Formula & Symmetry & Case & Method & Result \\
\hline
MgAg$_8$In$_2$ & #12 & (100)-oriented surface, thickness t = 13.9 Å & LDA & work function φ 4.27 eV \\
Ti3CN2 & Cmcm & (010) surface, 12.7 Å film & HSE06 & computed band gap 0.00 eV \\